{"compound": "Na4CuPdF8", "space_group": "P-1, No. 2", "method": "r²SCAN+rVV10", "calculated band gap [eV]": 1.17}
{"compound": "GeSn2Zn3O6", "space_group": "Pmm2", "system": "at 6 GPa", "method": "PBE+D3(BJ)", "lattice parameter a [angstrom]": 3.219, "b [angstrom]": 11.12, "lattice parameter c [angstrom]": 4.407, "calculated density [g/cm3]": 6.340, "average nearest-neighbour interatomic distance [angstrom]": 1.993}
{"compound": "Hf2ZrSiO8", "space_group": "I-4m2", "method": "PBE", "directionally averaged hole effective mass (harmonic mean) [m_e]": 3.652}
{"compound": "ScInAlN3", "space_group": "P-3m1, No. 164", "system": "P-3m1-type order, 17% pairs of dissimilar atoms", "method": "PET-OMAD-S (machine-learned potential)", "formation energy [eV atom⁻¹]": -1.01}
{"compound": "MnNi2CoB2", "space_group": "Cm, No. 8", "method": "PBE", "magnetic moment [Bohr magnetons per atom]": 0.64}
{"compound": "ordered Al0.75Ga0.25P", "space_group": "Cm, No. 8", "method": "LDA", "calculated minimum direct band gap [eV]": 1.551}
{"compound": "TaNbW2", "space_group": "C2/m", "system": "C2/m order with 67% unlike pairs", "method": "r²SCAN", "remark": "doubtful: it includes the strain energy of another functional's geometry", "E − E(P2/m ordering) [meV per atom]": -8.764}
{"compound": "ordered CaSnSe1.5Te1.5", "space_group": "Cm, No. 8", "method": "PBE", "atomic volume [A^3/atom]": 32.1}
{"compound": "ordered In0.5Ga0.5Se", "space_group": "P63mc, No. 186", "method": "PET-OMAD-S+D3(BJ) (machine-learned potential)", "atomic volume [A^3/atom]": 25.1}
{"compound": "Y5Sb3", "space_group": "P63/mcm, No. 193", "system": "+2% [1-100] uniaxial strain", "method": "PET-MAD-S 1.6 (machine-learned potential)", "total energy per atom referenced to zero strain [meV per atom]": 3.647, "stress along the uniaxial loading direction (positive for tension) [GPa]": 2.125}
{"compound": "Mo4S3Se2Te3", "space_group": "P3m1", "method": "PBE+D3(BJ)", "atomic volume [A^3/atom]": 20.3}
{"compound": "ordered Zr0.4Hf0.6", "space_group": "R-3m, No. 166", "method": "PBEsol", "formation energy [eV atom⁻¹]": 0.13}
{"compound": "aktashite (Cu6Hg3As4S12)", "system": "+1.5% [0001] uniaxial strain", "method": "PBE", "remark": "doubtful: the gap is so narrow that the bands may be inverted", "average electron effective mass [m_e]": 0.08}
{"compound": "HfZr3Si4", "space_group": "Pm", "method": "LDA", "mean density of states in a window of roughly ±0.2 eV centred on E_F [states/eV per atom]": 0.255}
{"compound": "SnZnO2", "space_group": "P3m1, No. 156", "method": "r²SCAN", "formation energy [eV atom⁻¹]": -1.21}
{"compound": "SbGa3Al2N6", "space_group": "P3m1, No. 156", "method": "LDA", "mean density of states in a window of roughly ±0.4 eV centred on E_F [states/eV per atom]": 0.215}